Calculated properties

| compound | system | functional | remark | minimum Si–H bond length [Å] | maximum Si–H bond length [Å] | length of the Si–N bond [Å] | z coordinate relative to the highest non-hydrogen atom of the slab without adsorbate [Å] |
|---|---|---|---|---|---|---|---|
| monoclinic HfO<sub>2</sub> (-111) surface after fluorination (18.3 × 10¹⁴ F atoms/cm²) | Si atom (bonded to 3 H and N) of intact adsorbed SiH3(NiPr2), areal coverage of 0.76 per square nanometer | r2SCAN+rVV10 | the surface is metastable, as it has a lower form; a bond of the surface opens | 1.47 | 1.56 | 1.68 | 1.3 |